Relaxed structures from a DFT study of Si on P's site in InAl3P4 (P-43m)

They can include metastable forms and reference structures, such as a clean host or a free molecule. Learned potentials proposed many of the starting structures, and made any amorphous part.

A periodic cell (Al18In6P23Si, charge -1), relaxed in r2SCAN:
48
Lattice="-5.5794 -5.5794 5.5794 -5.5794 5.5794 5.5794 -5.5794 0 -11.1589" pbc="T T T"
P -7.059 1.467 -7.037
In -11.121 -5.548 -5.553
Al -8.365 -2.774 -5.604
In -11.152 -0.021 -5.576
In -5.57 0.02 -5.611
Al -8.379 2.79 -5.583
Si -9.683 -4.105 -4.108
P -7.014 -1.429 -4.144
P -9.701 1.453 -4.128
Al -11.175 -2.775 -2.788
Al -5.597 -2.782 -2.788
Al -8.369 -0.008 -2.795
Al -2.785 -0.004 -2.804
Al -11.157 2.789 -2.805
Al -5.564 2.772 -2.804
P -4.119 -1.462 -1.464
P -12.601 1.465 -1.475
P -7.032 1.451 -1.461
P -7.021 -4.136 -1.442
P -9.718 -1.427 -1.437
P -9.696 4.09 -1.44
Al -8.367 -2.78 -0.018
In -11.175 0.02 0.017
In -5.572 -0.005 -0.009
Al -8.375 2.767 0.009
P -9.684 -4.127 1.438
P -4.118 1.462 1.43
P -12.599 -1.483 1.46
P -7.037 -1.45 1.451
P -9.707 1.457 1.482
P -7.032 4.106 1.452
Al -5.588 -2.784 2.797
Al -13.945 -0.027 2.796
Al -8.37 -0.003 2.796
Al -2.779 0.008 2.758
Al -5.571 2.776 2.784
P -7.042 -4.141 4.107
P -9.705 -1.461 4.121
P -4.114 -1.43 4.087
P -7.031 1.448 4.126
P -4.139 4.11 4.11
Al -8.353 -2.789 5.563
In -11.149 0 5.593
Al -8.371 2.782 5.582
P -7.064 -1.436 7.04
P -9.71 1.463 7.047
P -7.038 4.113 7.011
Al -8.383 0.008 8.382

A periodic cell (Al18In6P23Si, charge +1), relaxed in r2SCAN with forces of up to 0.16 eV/Å left:
48
Lattice="-5.5794 -5.5794 5.5794 -5.5794 5.5794 5.5794 -5.5794 0 -11.1589" pbc="T T T"
P -7.052 -1.449 -9.642
P -7.092 1.454 -7.004
Al -8.337 -2.746 -5.682
In -5.55 0.028 -5.598
Al -8.374 2.783 -5.541
P -7.027 -1.44 -4.162
P -9.711 1.45 -4.129
Si -9.58 -4.01 -4.003
Al -11.329 -2.78 -2.81
Al -5.59 -2.784 -2.818
Al -8.368 -0.009 -2.819
Al -2.791 -0.004 -2.794
Al -11.125 2.78 -2.786
Al -5.565 2.76 -2.788
P -7.073 -4.117 -1.508
P -9.725 -1.491 -1.527
P -4.133 -1.452 -1.465
P -7.045 1.445 -1.464
P -12.593 1.46 -1.502
P -15.239 -1.411 -1.429
P -9.698 4.076 -1.41
Al -8.385 -2.786 -0.035
In -11.167 -0.007 -0.027
In -5.582 0.014 -0.003
Al -8.359 2.76 0.026
P -9.678 -4.112 1.45
P -12.561 -1.502 1.437
P -7.064 -1.439 1.425
P -9.717 1.438 1.449
P -4.136 1.489 1.451
P -7.032 4.136 1.457
Al -5.596 -2.746 2.753
Al -13.932 -0.143 2.792
Al -8.379 0.009 2.786
Al -2.827 0.04 2.793
Al -5.591 2.818 2.803
P -7.054 -4.053 4.121
P -9.726 -1.438 4.105
P -4.15 -1.424 4.083
P -7.043 1.476 4.122
In -5.728 5.503 5.493
Al -8.419 -2.741 5.578
In -11.185 0.014 5.551
In -5.587 0.011 5.569
Al -8.378 2.803 5.574
P -7.102 -1.396 7.008
P -9.747 1.482 7.016
Al -8.389 0.06 8.343

A periodic cell (Al18In6P23Si, charge +1, atomic moments summing to 0.9 μB), relaxed in r2SCAN with forces of up to 0.16 eV/Å left:
48
Lattice="-5.5794 -5.5794 5.5794 -5.5794 5.5794 5.5794 -5.5794 0 -11.1589" pbc="T T T"
P -7.044 -1.453 -9.681
P -7.096 1.437 -6.992
Al -8.262 -2.779 -5.679
In -5.566 0.016 -5.59
Al -8.393 2.788 -5.558
Si -9.66 -4.046 -4.07
P -7.022 -1.46 -4.133
P -9.701 1.44 -4.132
Al -8.375 -0.015 -2.802
Al -2.782 -0.016 -2.79
Al -11.124 2.789 -2.822
Al -5.563 2.76 -2.788
Al -11.289 -2.783 -2.742
P -7.033 -4.097 -1.468
P -9.715 -1.478 -1.48
P -4.119 -1.45 -1.452
P -12.558 1.44 -1.516
P -7.041 1.445 -1.469
P -9.701 4.117 -1.452
P -15.272 -1.433 -1.443
Al -8.382 -2.783 -0.002
In -11.14 0.006 -0.009
In -5.578 0.008 0.003
In -0.053 -0.002 -0.023
Al -8.354 2.774 0.004
P -12.567 -1.492 1.429
P -7.044 -1.448 1.447
P -9.682 -4.134 1.457
P -9.696 1.454 1.456
P -4.128 1.469 1.459
P -7.03 4.124 1.451
Al -5.592 -2.776 2.778
Al -13.832 -0.103 2.839
Al -8.366 0.004 2.79
Al -2.813 0.006 2.787
Al -11.134 2.8 2.779
Al -5.586 2.797 2.8
P -7.054 -4.096 4.115
P -9.71 -1.452 4.109
P -4.132 -1.465 4.118
P -7.03 1.454 4.129
Al -8.396 -2.775 5.577
In -11.151 -0.007 5.578
In -5.583 -0.013 5.583
Al -8.363 2.794 5.57
P -7.077 -1.438 7.027
P -9.716 1.482 7.028
Al -8.389 0.021 8.352

A periodic cell (Al18In6P23Si, charge +3), relaxed in r2SCAN:
48
Lattice="-5.5794 -5.5794 5.5794 -5.5794 5.5794 5.5794 -5.5794 0 -11.1589" pbc="T T T"
P -7.086 -1.473 -9.645
P -9.719 -1.507 -6.989
P -7.183 1.386 -6.944
In -5.449 0.133 -5.652
Al -8.229 -2.631 -5.51
Al -8.484 2.753 -5.544
P -6.848 -1.283 -4.191
P -9.77 1.44 -4.104
Si -9.15 -3.436 -3.263
Al -8.27 0.081 -2.885
Al -2.793 -0.003 -2.803
Al -11.213 2.74 -2.78
Al -5.536 2.749 -2.819
Al -11.491 -2.819 -2.662
P -7.265 -4.02 -1.782
P -9.586 -1.54 -1.667
P -4.113 -1.483 -1.499
P -6.994 1.466 -1.474
P -12.692 1.458 -1.442
P -9.759 4.017 -1.406
In -11.199 -0.016 -0.1
Al -8.337 -2.746 0.002
In -5.542 -0.003 -0.044
Al -8.35 2.719 0
P -9.616 -4.077 1.43
P -12.565 -1.552 1.351
P -6.988 -1.442 1.418
P -9.687 1.354 1.381
P -7.072 4.119 1.435
P -4.141 1.45 1.458
Al -11.086 2.825 2.636
Al -5.586 -2.78 2.788
Al -8.335 -0.017 2.76
Al -2.877 -0.031 2.811
Al -5.604 2.776 2.777
Al -13.744 -0.445 2.993
P -7.072 -4.07 4.122
P -9.701 -1.453 4.065
P -7.042 1.444 4.113
In -5.821 5.405 5.42
Al -8.374 2.78 5.543
Al -8.426 -2.778 5.598
In -11.105 -0.105 5.61
In -5.592 -0.014 5.565
P -7.088 -1.433 7.026
P -9.753 1.484 6.992
Al -8.432 0.028 8.351
P -9.711 -1.443 9.707

A periodic cell (Al18In6P23Si, charge +3, atomic moments summing to 0.8 μB), relaxed in r2SCAN:
48
Lattice="-5.5794 -5.5794 5.5794 -5.5794 5.5794 5.5794 -5.5794 0 -11.1589" pbc="T T T"
P -7.064 -1.479 -9.665
P -7.055 1.426 -7.05
Al -8.213 -2.643 -5.709
In -5.529 0.058 -5.627
Al -8.392 2.741 -5.597
P -9.722 1.447 -4.151
P -7.002 -1.382 -4.123
Si -9.009 -3.701 -3.424
Al -2.79 -0.011 -2.786
Al -8.366 0.068 -2.799
Al -11.171 2.737 -2.821
Al -5.544 2.73 -2.783
Al -11.296 -2.638 -2.642
P -7.278 -4.021 -1.703
P -15.247 -1.46 -1.476
P -4.129 -1.452 -1.462
P -12.649 1.432 -1.5
P -9.692 -1.384 -1.439
P -7.025 1.458 -1.449
P -9.771 4 -1.391
Al -8.414 -2.746 0.033
In -5.581 -0.005 -0.008
In -11.215 0.056 0.016
Al -8.36 2.728 0.034
P -12.54 -1.575 1.38
P -7.032 -1.457 1.44
P -4.141 1.456 1.448
P -7.065 4.132 1.44
P -9.674 -4.142 1.454
P -9.709 1.422 1.465
Al -11.114 2.83 2.731
Al -5.587 -2.786 2.763
Al -8.357 -0.012 2.782
Al -2.825 0.007 2.769
Al -5.592 2.784 2.767
Al -13.846 -0.432 2.885
P -7.046 -4.08 4.125
P -9.704 -1.462 4.087
P -4.146 -1.458 4.112
P -7.042 1.459 4.103
In -5.784 5.37 5.387
In -5.592 0.013 5.55
Al -8.379 2.782 5.541
Al -8.404 -2.783 5.599
In -11.163 -0.072 5.557
P -7.045 -1.434 7.008
P -9.759 1.473 6.972
Al -8.418 0.015 8.307

A periodic cell (Al18In6P23Si, atomic moments summing to 0.5 μB), relaxed in r2SCAN with forces of up to 0.14 eV/Å left:
48
Lattice="-5.5794 -5.5794 5.5794 -5.5794 5.5794 5.5794 -5.5794 0 -11.1589" pbc="T T T"
P -7.052 -1.452 -9.684
P -7.084 1.464 -7.02
Al -8.357 -2.76 -5.655
In -5.568 0.025 -5.606
Al -8.383 2.792 -5.562
P -7.031 -1.438 -4.158
Si -9.653 -4.073 -4.086
P -9.712 1.453 -4.131
Al -11.266 -2.779 -2.807
Al -5.599 -2.78 -2.807
Al -8.374 -0.008 -2.81
Al -2.793 -0.001 -2.799
Al -11.143 2.791 -2.799
Al -5.569 2.769 -2.798
P -7.053 -4.125 -1.48
P -9.73 -1.462 -1.491
P -4.133 -1.452 -1.467
P -12.598 1.466 -1.495
P -7.043 1.45 -1.467
P -15.277 -1.433 -1.447
P -9.701 4.09 -1.428
Al -8.381 -2.78 -0.033
In -11.173 0.008 -0.013
In -5.583 0.01 -0.006
In -0.057 -0.002 -0.017
Al -8.369 2.767 0.014
P -9.685 -4.116 1.44
P -12.582 -1.489 1.444
P -7.058 -1.442 1.435
P -4.136 1.482 1.441
P -9.718 1.452 1.46
P -7.036 4.128 1.452
Al -5.599 -2.76 2.772
Al -13.941 -0.083 2.789
Al -8.38 0.008 2.787
Al -2.811 0.029 2.774
Al -5.589 2.805 2.796
P -7.056 -4.089 4.112
P -9.721 -1.444 4.11
P -4.14 -1.422 4.082
P -7.045 1.467 4.122
Al -8.395 -2.758 5.569
In -11.172 0.014 5.568
In -5.587 0.001 5.572
Al -8.38 2.8 5.576
P -7.091 -1.41 7.021
P -9.733 1.478 7.029
Al -8.392 0.039 8.362

A periodic cell (Al18In6P23Si, charge +2, atomic moments summing to 0.4 μB), relaxed in r2SCAN with forces of up to 0.14 eV/Å left:
48
Lattice="-5.5794 -5.5794 5.5794 -5.5794 5.5794 5.5794 -5.5794 0 -11.1589" pbc="T T T"
P -7.061 -1.471 -9.654
P -9.706 -1.47 -7.026
P -7.074 1.431 -7.01
Al -8.237 -2.701 -5.613
In -5.505 0.081 -5.602
Al -8.394 2.75 -5.573
P -6.959 -1.342 -4.162
P -9.721 1.449 -4.135
Si -9.278 -3.885 -3.697
Al -5.561 -2.741 -2.874
Al -8.342 0.04 -2.82
Al -2.78 -0.007 -2.784
Al -11.172 2.737 -2.799
Al -5.54 2.742 -2.785
Al -11.293 -2.734 -2.681
P -7.247 -4.043 -1.699
P -4.126 -1.46 -1.468
P -9.69 -1.417 -1.483
P -12.643 1.441 -1.499
P -15.249 -1.44 -1.449
P -7.022 1.457 -1.45
P -9.763 4.004 -1.376
Al -8.388 -2.741 -0.005
In -11.199 0.032 -0.02
In -5.561 0.008 -0.006
Al -8.357 2.728 0.038
P -12.551 -1.548 1.397
P -7.019 -1.449 1.434
P -7.051 4.138 1.439
P -9.638 -4.104 1.453
P -9.711 1.414 1.459
P -4.124 1.464 1.465
Al -5.577 -2.773 2.777
Al -8.358 -0.012 2.781
Al -2.822 0.001 2.804
Al -5.587 2.803 2.779
Al -13.894 -0.388 2.882
P -7.035 -4.076 4.143
P -9.707 -1.454 4.098
P -7.036 1.462 4.107
In -11.206 -0.02 5.508
In -5.72 5.445 5.484
Al -8.4 -2.764 5.604
In -5.582 0.004 5.557
Al -8.375 2.785 5.553
P -7.042 -1.436 7.022
P -9.764 1.467 6.978
Al -8.408 0.018 8.32

A periodic cell (Al18In6P23Si, charge +3), relaxed in r2SCAN:
48
Lattice="-5.5794 -5.5794 5.5794 -5.5794 5.5794 5.5794 -5.5794 0 -11.1589" pbc="T T T"
P -9.75 -1.495 -6.947
P -7.215 1.404 -6.915
In -5.486 0.147 -5.618
Al -8.258 -2.622 -5.465
Al -8.521 2.773 -5.511
P -6.88 -1.269 -4.152
P -9.808 1.454 -4.073
Si -9.144 -3.458 -3.205
Al -8.311 0.091 -2.857
Al -2.833 0.022 -2.779
Al -5.587 2.778 -2.782
Al -11.254 2.749 -2.743
Al -11.541 -2.758 -2.604
P -7.243 -4.007 -1.707
P -9.623 -1.558 -1.651
P -4.138 -1.458 -1.462
P -12.733 1.462 -1.409
P -7.035 1.474 -1.445
P -9.805 4.018 -1.361
Al -8.359 -2.735 0.041
In -11.259 -0.002 -0.04
In -5.583 0.007 -0.011
Al -8.384 2.729 0.032
P -12.641 -1.515 1.414
P -9.723 1.364 1.414
P -9.664 -4.05 1.46
P -1.545 -1.465 1.544
P -7.023 -1.426 1.462
P -4.182 1.457 1.491
P -7.114 4.136 1.462
Al -11.107 2.847 2.68
Al -5.616 -2.77 2.824
Al -8.377 -0.008 2.8
Al -2.913 -0.019 2.843
Al -5.648 2.788 2.8
Al -13.894 -0.354 2.99
P -9.744 -1.441 4.106
P -7.083 1.458 4.145
P -7.108 -4.057 4.155
P -4.177 4.143 4.155
In -5.866 5.404 5.444
Al -8.469 -2.77 5.632
In -11.183 -0.074 5.608
In -5.63 0.003 5.593
Al -8.419 2.785 5.583
P -9.806 1.485 7.017
P -7.129 -1.416 7.052
Al -8.483 0.041 8.38

A periodic cell (Al36In12P47Si, charge -1), relaxed in r2SCAN:
96
Lattice="5.5794 11.1589 5.5794 5.5794 5.5794 -11.1589 -5.5794 11.1589 -5.5794" pbc="T T T"
Si 1.477 18.217 -15.259
Al -0.004 13.96 -13.951
Al 2.792 16.715 -13.943
Al 2.792 22.302 -13.944
P 1.459 15.259 -12.593
P 4.129 18.194 -12.607
P 4.113 23.783 -12.622
Al 2.801 8.368 -11.159
In 5.584 11.143 -11.151
In 0.008 11.177 -11.157
Al 2.793 13.94 -11.153
In 0.004 16.757 -11.186
In 5.583 16.763 -11.153
Al 2.792 19.536 -11.167
In 5.576 22.334 -11.16
P 4.101 9.723 -9.693
P 1.465 12.624 -9.696
P 7.041 12.612 -9.695
P -1.443 15.294 -9.715
P 4.129 15.287 -9.707
P 1.462 18.202 -9.704
P 4.128 20.869 -9.703
P 7.039 23.778 -9.698
Al 2.797 5.572 -8.368
Al 0.004 8.374 -8.368
Al 5.563 8.378 -8.359
Al -2.791 11.151 -8.36
Al 2.775 11.16 -8.365
Al 5.578 13.948 -8.37
Al 0.005 13.953 -8.383
Al 2.79 16.737 -8.372
Al 8.374 16.737 -8.362
Al 5.586 19.534 -8.369
Al 2.79 22.319 -8.366
P -1.447 12.631 -7.067
P 4.088 7.053 -7.023
P 1.444 9.713 -7.022
P 7.022 9.727 -7.01
P 4.114 12.622 -7.037
P 1.456 15.286 -7.038
P 7.032 15.279 -7.033
P 4.122 18.203 -7.042
P 9.691 18.188 -7.046
P 1.453 20.867 -7.031
P 7.035 20.867 -7.029
P 4.118 23.78 -7.036
Al 2.79 2.794 -5.573
In 0.001 5.597 -5.571
Al -2.794 8.38 -5.581
Al 2.773 8.373 -5.57
In -0.029 11.177 -5.575
In 5.579 11.177 -5.566
Al -2.783 13.958 -5.594
Al 2.785 13.951 -5.577
Al 8.37 13.951 -5.568
In 5.585 16.748 -5.58
In 0.012 16.757 -5.578
Al 2.796 19.536 -5.578
In -5.545 11.202 -5.543
P 1.461 7.044 -4.111
P -1.438 9.681 -4.119
P 4.12 9.708 -4.122
P 1.452 12.623 -4.116
P 7.033 12.625 -4.107
P -1.433 15.306 -4.136
P 4.126 15.288 -4.125
P 9.697 15.279 -4.134
P 1.47 18.205 -4.124
P 7.04 18.197 -4.118
P 4.133 20.87 -4.13
Al -0.002 2.788 -2.776
Al -2.789 5.579 -2.787
Al 2.792 5.581 -2.802
Al 0.003 8.362 -2.785
Al 5.58 8.372 -2.792
Al 2.784 11.158 -2.788
Al -0.011 13.957 -2.784
Al 5.579 13.957 -2.781
Al 2.791 16.74 -2.788
Al 0.009 19.53 -2.786
P 1.463 4.145 -1.477
P -1.453 7.033 -1.453
P 4.12 7.043 -1.463
P 4.114 12.623 -1.457
P 4.121 18.201 -1.46
P 1.444 20.857 -1.461
P 1.451 9.707 -1.448
P 1.456 15.289 -1.45
P 7.028 15.289 -1.444
Al 2.787 8.369 0.002
In 5.576 11.169 0.006
Al 2.788 13.955 0.008
P 4.125 9.7 1.455
P 1.467 12.617 1.469
P 7.038 12.617 1.462
P 4.13 15.288 1.456

A periodic cell (Al36In12P47Si, charge +1), relaxed in r2SCAN:
96
Lattice="5.5794 11.1589 5.5794 5.5794 5.5794 -11.1589 -5.5794 11.1589 -5.5794" pbc="T T T"
P 1.437 15.216 -12.601
Al 2.785 13.904 -11.166
In -0.024 16.718 -11.198
Al 2.754 19.478 -11.205
P 4.089 20.83 -9.756
P 4.042 9.717 -9.75
P 1.438 12.599 -9.724
P -1.478 15.259 -9.744
P 4.117 15.26 -9.728
P 1.43 18.164 -9.735
Al 5.385 8.32 -8.417
Al 2.735 11.145 -8.386
Al -0.002 13.95 -8.418
Al 5.562 13.925 -8.395
Al 2.771 16.712 -8.406
Al 5.539 19.502 -8.408
Al 2.762 22.274 -8.403
Al 8.343 22.279 -8.394
Al 5.574 25.061 -8.372
P 6.997 9.617 -7.132
P 1.419 9.679 -7.057
P -1.44 12.6 -7.115
P 4.093 12.595 -7.073
P 1.441 15.273 -7.059
P 7.013 15.269 -7.051
P 4.086 18.176 -7.07
P 9.668 18.218 -7.066
P 1.425 20.837 -7.062
P 6.982 20.842 -7.07
P 4.083 23.743 -7.075
P 4.028 6.998 -7.025
Al -2.793 13.941 -5.716
In 11.029 16.685 -5.66
Al 2.736 8.359 -5.585
In -0.035 11.146 -5.606
In 5.546 11.122 -5.641
Al 2.764 13.927 -5.606
Al 8.336 13.918 -5.613
In -0.018 16.739 -5.613
In 5.541 16.727 -5.612
Al 2.765 19.511 -5.61
Al 8.299 19.523 -5.602
In 5.552 22.311 -5.603
P 4.107 9.683 -4.158
P 1.437 12.586 -4.157
P 7.01 12.572 -4.16
P -1.479 15.252 -4.173
P 4.1 15.259 -4.161
P 4.1 20.838 -4.158
P 1.433 7.009 -4.144
P -1.433 9.638 -4.144
Si -4.035 12.668 -4.056
P 9.685 15.265 -4.109
P 1.444 18.182 -4.132
P 6.997 18.171 -4.145
Al 2.779 5.565 -2.84
Al -0.004 8.319 -2.797
Al 5.561 8.346 -2.825
Al -2.78 11.031 -2.783
Al 2.762 11.127 -2.82
Al -0.027 13.911 -2.832
Al 5.538 13.914 -2.826
Al 2.767 16.701 -2.813
Al 8.3 16.713 -2.795
Al -0.031 19.514 -2.807
Al 5.545 19.508 -2.811
Al 2.787 22.311 -2.835
P 1.432 4.134 -1.524
P -1.486 7.002 -1.485
P 4.101 7.022 -1.494
P 1.444 9.671 -1.473
P -1.469 12.579 -1.484
P 4.089 12.586 -1.493
P 6.988 15.238 -1.484
P 1.419 15.252 -1.487
P -1.487 18.167 -1.487
P 4.089 18.167 -1.486
P 1.467 20.873 -1.441
In -0.02 5.553 -0.03
Al 2.779 8.344 -0.022
In -0.007 11.132 -0.025
In 5.557 11.147 -0.037
Al 2.76 13.921 -0.037
Al 8.344 13.923 -0.031
In -0.026 16.712 -0.031
In 5.551 16.719 -0.025
Al 2.786 19.487 0.003
P 1.435 7.016 1.427
P 4.112 9.694 1.435
P 1.437 12.601 1.436
P 7.015 12.592 1.428
P 4.091 15.256 1.417
P 1.433 18.16 1.434
Al 2.757 5.544 2.736
Al 5.569 13.945 2.739
Al 2.755 11.132 2.756

A periodic cell (Al36In12P47Si, atomic moments summing to 0.5 μB), relaxed in r2SCAN:
96
Lattice="5.5794 11.1589 5.5794 5.5794 5.5794 -11.1589 -5.5794 11.1589 -5.5794" pbc="T T T"
P 1.454 15.239 -12.595
In -0.007 11.169 -11.165
Al 2.796 13.926 -11.156
In -0.002 16.741 -11.191
Al 2.779 19.512 -11.185
P 4.074 9.724 -9.722
P 1.459 12.615 -9.709
P -1.455 15.282 -9.73
P 4.128 15.276 -9.713
P 1.452 18.188 -9.718
P 4.112 20.853 -9.727
Al 5.469 8.35 -8.387
Al 2.761 11.157 -8.371
Al 5.577 13.94 -8.379
Al 0.01 13.957 -8.402
Al 2.784 16.727 -8.386
Al 5.566 19.523 -8.386
Al 2.781 22.301 -8.382
Al 5.581 25.093 -8.368
P 7.01 9.671 -7.073
P -1.432 12.617 -7.096
P 4.108 12.614 -7.051
P 4.108 18.192 -7.054
P 9.677 18.216 -7.059
P 4.106 23.767 -7.053
P 4.062 7.027 -7.021
P 1.435 9.701 -7.037
P 1.452 15.283 -7.043
P 7.028 15.279 -7.038
P 1.445 20.855 -7.045
P 7.009 20.862 -7.048
Al -2.78 13.949 -5.67
Al 2.76 8.372 -5.575
In -0.028 11.163 -5.587
In 5.569 11.15 -5.604
Al 2.781 13.943 -5.587
Al 8.36 13.94 -5.588
In -0.003 16.747 -5.589
In 5.566 16.742 -5.592
In 11.101 16.746 -5.607
Al 2.784 19.524 -5.592
Al 8.338 19.533 -5.589
P -1.46 15.273 -4.154
P 1.454 7.031 -4.127
P -1.428 9.658 -4.129
P 4.119 9.699 -4.137
Si -4.061 12.643 -4.085
P 1.449 12.607 -4.135
P 7.027 12.603 -4.133
P 4.118 15.278 -4.138
P 9.696 15.28 -4.116
P 1.458 18.197 -4.123
P 7.022 18.19 -4.129
P 4.119 20.856 -4.142
Al 2.793 5.578 -2.821
Al 0.009 8.343 -2.787
Al 5.575 8.363 -2.805
Al -2.769 11.08 -2.776
Al 2.779 11.147 -2.801
Al -0.015 13.936 -2.806
Al 5.565 13.938 -2.801
Al 2.782 16.725 -2.797
Al 8.339 16.728 -2.788
Al -0.008 19.527 -2.79
Al 5.568 19.525 -2.797
Al 2.794 22.316 -2.808
P 1.452 4.144 -1.504
P -1.463 7.021 -1.467
P 4.116 7.036 -1.475
P 1.455 9.693 -1.458
P -1.455 12.599 -1.464
P 4.106 12.61 -1.473
P 1.44 15.274 -1.468
P 7.012 15.268 -1.461
P -1.473 18.187 -1.471
P 4.109 18.189 -1.47
P 1.46 20.875 -1.446
In -0.002 5.561 -0.01
Al 2.79 8.362 -0.005
In 0.004 11.159 -0.006
In 5.572 11.162 -0.015
Al 2.778 13.943 -0.013
Al 8.361 13.942 -0.01
In -0.009 16.735 -0.012
In 5.571 16.743 -0.005
Al 2.79 19.517 0.004
P 1.453 7.027 1.447
P 4.125 9.704 1.45
P 7.031 12.608 1.447
P 4.114 15.278 1.437
P 1.45 18.183 1.449
P 1.455 12.614 1.453
Al 2.779 5.556 2.768
Al 2.777 11.149 2.778
Al 5.578 13.953 2.768
Al 2.782 16.724 2.782

A periodic cell (Al36In12P47Si, charge +2, atomic moments summing to 0.5 μB), relaxed in r2SCAN:
96
Lattice="5.5794 11.1589 5.5794 5.5794 5.5794 -11.1589 -5.5794 11.1589 -5.5794" pbc="T T T"
Si 1.52 18.208 -15.19
Al 0.024 13.922 -13.937
P 1.461 15.229 -12.574
P 4.147 18.164 -12.581
In 5.582 11.164 -11.151
In 0.018 16.735 -11.163
Al 2.792 19.5 -11.151
In 5.582 22.297 -11.151
Al 2.803 13.914 -11.135
In 5.601 16.712 -11.125
P 4.084 9.736 -9.71
P 1.442 12.593 -9.698
P -1.451 15.267 -9.71
P 4.131 15.252 -9.685
P 1.46 18.168 -9.689
P 4.125 20.836 -9.701
Al 2.782 5.583 -8.367
Al 8.362 11.152 -8.366
Al 5.592 13.936 -8.352
Al 0.011 13.95 -8.383
Al 2.795 16.716 -8.359
Al 0.016 19.515 -8.364
Al 5.58 19.509 -8.364
Al 2.799 22.296 -8.368
Al 8.373 22.297 -8.363
Al 5.481 8.435 -8.343
Al 2.765 11.17 -8.348
P -1.438 12.574 -7.063
P 4.11 7.017 -7.013
P 1.451 9.69 -7.032
P 7.035 9.682 -7.029
P 4.128 12.605 -7.026
P 1.454 15.251 -7.019
P 7.045 15.278 -7.022
P 4.122 18.174 -7.035
P 1.454 20.847 -7.028
P 7.03 20.848 -7.035
P 4.122 23.758 -7.039
Al -2.779 13.984 -5.73
Al -2.775 8.337 -5.563
Al 2.788 8.386 -5.568
In -0.001 11.144 -5.561
In 5.586 11.173 -5.56
Al 2.794 13.93 -5.56
Al 8.39 13.95 -5.59
In -0.007 16.719 -5.586
In 5.58 16.732 -5.572
Al 2.784 19.502 -5.589
Al 8.353 19.529 -5.572
In 5.573 22.301 -5.584
Al 2.794 25.098 -5.59
P 1.469 7.027 -4.136
P -1.418 9.646 -4.118
P 4.143 9.689 -4.113
P 1.465 12.586 -4.117
P 7.066 12.619 -4.112
P -1.504 15.211 -4.115
P 4.131 15.269 -4.124
P 9.74 15.291 -4.097
P 1.446 18.165 -4.107
P 7.038 18.188 -4.12
P 4.119 20.828 -4.133
Al 2.81 5.595 -2.823
Al 0.023 8.34 -2.774
Al 2.799 11.143 -2.776
Al 0.004 13.905 -2.785
Al 5.582 13.943 -2.787
Al 2.788 16.707 -2.784
Al -0.004 19.517 -2.787
Al 5.576 19.512 -2.786
Al 2.795 22.301 -2.821
Al -2.729 11.071 -2.737
P 1.436 4.157 -1.505
P -1.452 7.018 -1.454
P 4.128 12.608 -1.457
P 1.444 15.257 -1.455
P 7.041 15.273 -1.458
P -1.446 18.175 -1.45
P 4.118 18.177 -1.464
P 4.124 7.02 -1.449
P 1.471 9.681 -1.443
P 1.483 20.847 -1.446
Al 2.801 8.36 0.011
In 5.582 11.156 -0.005
Al 2.787 13.934 -0.002
In 5.581 16.735 -0.005
P 4.122 15.279 1.438
P 1.464 7.026 1.464
P 4.138 9.695 1.461
P 1.474 12.605 1.472
P 7.039 12.606 1.45
P 1.461 18.169 1.462
Al 2.794 11.141 2.79
Al 5.579 13.953 2.755
P 4.118 12.638 4.112
In 5.555 11.156 5.509

A periodic cell (Al18In6P23Si, charge +3), relaxed in HSE06 with forces of up to 0.12 eV/Å left:
48
Lattice="-5.5794 -5.5794 5.5794 -5.5794 5.5794 5.5794 -5.5794 0 -11.1589" pbc="T T T"
P -7.091 -1.479 -9.645
P -9.714 -1.505 -6.984
P -7.194 1.381 -6.937
In -5.436 0.144 -5.662
Al -8.226 -2.628 -5.504
Al -8.49 2.757 -5.545
P -6.839 -1.273 -4.2
P -9.765 1.43 -4.107
Si -9.142 -3.424 -3.256
Al -8.264 0.08 -2.884
Al -2.8 0.003 -2.799
Al -11.21 2.733 -2.788
Al -5.536 2.752 -2.816
Al -11.489 -2.823 -2.647
P -7.262 -4.013 -1.782
P -9.588 -1.533 -1.67
P -4.114 -1.486 -1.493
P -6.991 1.466 -1.474
P -12.693 1.464 -1.441
P -9.763 4.008 -1.405
In -11.204 -0.011 -0.099
Al -8.339 -2.74 -0.002
In -5.548 -0.008 -0.043
Al -8.35 2.714 0
P -9.611 -4.066 1.432
P -12.566 -1.549 1.352
P -6.989 -1.447 1.425
P -9.694 1.355 1.379
P -7.083 4.117 1.442
P -4.146 1.447 1.45
Al -11.086 2.83 2.635
Al -5.582 -2.781 2.793
Al -8.334 -0.011 2.757
Al -2.883 -0.029 2.805
Al -5.6 2.775 2.771
Al -13.742 -0.443 3.004
P -7.073 -4.068 4.122
P -9.696 -1.452 4.063
P -7.039 1.446 4.109
In -5.838 5.382 5.401
Al -8.377 2.771 5.545
Al -8.424 -2.778 5.601
In -11.102 -0.122 5.623
In -5.594 -0.015 5.564
P -7.077 -1.44 7.03
P -9.76 1.481 6.991
Al -8.424 0.033 8.343
P -9.706 -1.439 9.695

A periodic cell (Al18In6P23Si, charge +2, net moment 1 μB), relaxed in HSE06:
48
Lattice="-5.5794 -5.5794 5.5794 -5.5794 5.5794 5.5794 -5.5794 0 -11.1589" pbc="T T T"
P -7.068 -1.475 -9.648
P -9.702 -1.473 -7.024
P -7.088 1.436 -7.006
Al -8.229 -2.7 -5.614
In -5.504 0.089 -5.605
Al -8.4 2.755 -5.564
P -6.951 -1.345 -4.159
P -9.721 1.438 -4.135
Si -9.271 -3.87 -3.687
Al -5.559 -2.745 -2.864
Al -8.343 0.034 -2.817
Al -2.78 -0.002 -2.781
Al -11.163 2.739 -2.804
Al -5.539 2.747 -2.782
Al -11.3 -2.739 -2.678
P -7.235 -4.045 -1.685
P -4.128 -1.455 -1.465
P -15.241 -1.442 -1.463
P -9.694 -1.426 -1.486
P -12.634 1.446 -1.499
P -7.018 1.453 -1.456
P -9.763 4.007 -1.368
Al -8.388 -2.745 -0.006
In -11.186 0.036 -0.021
In -5.566 0.006 -0.004
Al -8.35 2.724 0.036
P -12.545 -1.54 1.395
P -7.023 -1.453 1.436
P -7.052 4.141 1.438
P -9.637 -4.101 1.458
P -9.71 1.422 1.461
P -4.131 1.469 1.461
Al -5.571 -2.771 2.771
Al -8.355 -0.005 2.78
Al -2.832 0.008 2.8
Al -5.594 2.799 2.778
Al -13.874 -0.383 2.902
P -7.033 -4.068 4.136
P -9.705 -1.445 4.1
P -7.036 1.46 4.114
In -5.762 5.402 5.437
In -11.206 -0.023 5.513
Al -8.402 -2.766 5.602
In -5.583 -0.002 5.558
Al -8.381 2.784 5.552
P -7.048 -1.44 7.024
P -9.769 1.463 6.969
Al -8.404 0.031 8.314
